Computed values

We ran r2SCAN+rVV10//rev-vdW-DF2 on Ru(Me-amd)2(CO)2 adsorbed on Al-terminated RuAl(100) precovered with 4.3 C2H5 per nm² (1.61 nm² cell, Me-amd: N,N'-dimethylacetamidinate) (remark: the same calculation in rev-vdW-DF2 missed its lab check on clean surfaces) and found that its adsorption energy (negative if bound) is -1.14 eV.

We ran r2SCAN on a tantalum interstitial defect in m-ZrO₂ (in the lowest-lying minimum on its diffusion path) (remark: a rival form or path lies close; the supercell may bias an open shell's anisotropy; not checked against measurements) and found that its lowest principal value of the elastic dipole (positive if it expands the crystal) (charge +2, Fermi level at the valence band top) is 11.0 eV, its middle principal value of the elastic dipole (positive if it expands the crystal) (charge +2, Fermi level at the valence band top) is 21.4 eV and its highest principal value of the elastic dipole (positive if it expands the crystal) (charge +2, Fermi level at the valence band top) is 24.1 eV.

When an O vacancy near the interface of SiO₂ on the polar faces of GaN (1.1 Å into the amorphous SiO2 from interface 2, the N face, (000-1), of GaN against SiO2, total charge 0, reaction: Si-Si + H2O → Si-OH + H-Si) is calculated with HSE06 (remark: one path at one site in one model; the bonds that change differ from those named; not checked against measurements), the energy of the initial state relative to the neutral site alone and H2O in the gas is -0.16 eV, the energy of the transition state relative to the neutral site alone and H2O in the gas is 1.95 eV and the energy of the final state relative to the neutral site alone and H2O in the gas is 0.21 eV.

When a C atom (bonded to H and 2 C; one of 2 alike) of intact adsorbed thiophene on p(2×2) asymmetric-dimer reconstruction of clean Ge(100) (adsorbed at an areal density of 0.78/nm²) is calculated with HSE06 ΔSCF on r2SCAN+rVV10 geometries (remark: not checked against measurements; less sure, as electrons probably drifted into a level that the hole pulls down), the core-level C 1s binding-energy shift (relative to C bonded to H and 2 C in gaseous thiophene) is -1.51 eV.

We ran PBEsol ΔSCF on r2SCAN+rVV10 geometries on a C atom (in C5H16NSi, which has no bond to the surface; bonded to 3 H and N; one of 2 alike) of reacted SiMe3(NMe2) (turned into C5H16NSi (with H from the slab, with no bond to the surface)) on sphalerite-type ZnS(110) with one H₂S for each top-layer Zn, one third of them dissociated into SH and H (adsorbed at an areal density of 0.82/nm²) (remark: not checked against measurements; the surface is metastable, as it has a lower form; other products may be lower) and found that its core-level C 1s binding-energy shift (relative to C bonded to 3 H and N in gaseous SiMe3(NMe2)) is 0.43 eV.

We ran HSE06 on calcium at the tin position in cassiterite (SnO₂) (net spin moment: 1 μB for charge -1, 0 μB for charge -2) (remark: the carrier changes its orbital on the way; from an extrapolated curve; such barriers missed their lab check, and real ones can be far lower) and found that its classical capture barrier from the configuration-coordinate curves (hole capture at charge -2) is 0.00 eV.

When gold at the lanthanum position in hexagonal La₂O₃ is calculated with HSE06, the distance from the Au atom to its nearest neighbour, O (charge 0) is 1.97 Å, the displacement of the Au atom from the lattice site (charge 0) is 1.09 Å, the distance from the Au atom to its nearest neighbour, O (charge -2) is 2.00 Å, the displacement of the Au atom from the lattice site (charge -2) is 1.08 Å, the distance from the Au atom to its nearest neighbour, O (charge -4) is 3.00 Å and the displacement of the Au atom from the lattice site (charge -4) is 1.03 Å.

We ran LC-ωPBE-D3(BJ)/SMD//B3LYP-D4 on the NH₃-assisted oxidation by H₂O₂ in water of the Si-Ge bond in a SiH₃-GeH₃ cluster representing SiGe (nonconcerted oxidation, 3 additional explicit H₂O, 1 M preformed etchant complex) (remark: this method missed its lab check) and found that its Gibbs energy of the reactant complex relative to the separated reactants (25 °C) is 26.2 kJ/mol, its Gibbs energy of the first transition state relative to the separated reactants (Si-O forms, 25 °C) is 60.1 kJ/mol, its Gibbs energy of the intermediate relative to the separated reactants (adduct, 25 °C) is 59.0 kJ/mol, its Gibbs energy of the second transition state relative to the separated reactants (Ge-O forms, Si-Ge breaks, O-O breaks and H transfer, 25 °C) is 102.3 kJ/mol and its Gibbs energy of the product complex relative to the separated reactants (25 °C) is -391.3 kJ/mol.